Q: What does LDA give for PbBi (P4/mmm) (-1% biaxial strain in the (110) plane)?
A: The density of states within about 0.2 eV of the Fermi level is 0.530 states/eV per atom and the mean Fermi velocity is 10.84 10⁵ m/s.

Q: What does PBEsol give for NbRu (Cmmm)?
A: The density of states within about 0.2 eV of the Fermi level is 1.196 states/eV per atom, the mean Fermi velocity is 4.507 10⁵ m/s and the energy relative to the CsCl type structure is 92.31 meV/atom.

Task: estimate the PBEsol result for AsClCuIn (I2_12_12_1) (remark: doubtful).
Answer: density of states within about 0.2 eV of the Fermi level 0.019 states/eV per atom

Q: What does PBEsol give for HfTaN2 (P4/mmm) (on the lattice of HfWN2)?
A: The density of states within about 0.2 eV of the Fermi level is 0.373 states/eV per atom and the mean Fermi velocity is 9.660 10⁵ m/s.

Q: What does PBEsol give for CrO2Pt (R-3m) (at the lattice parameters of PtCoO2) (remark: doubtful)?
A: The density of states within about 0.2 eV of the Fermi level is 0.235 states/eV per atom and the mean Fermi velocity is 4.466 10⁵ m/s.

Task: estimate the PBE result for Ca2Se3Sn2Te3 (Cm).
Answer: density of states within about 0.2 eV of the Fermi level 0.190 states/eV per atom

Task: estimate the BLYP result for Al3Cu3Ni2 (P4mm).
Answer: density of states within about 0.2 eV of the Fermi level 0.391 states/eV per atom

Q: What does PBE give for VTaGe2Si2 (C2)?
A: The density of states within about 0.2 eV of the Fermi level is 0.480 states/eV per atom.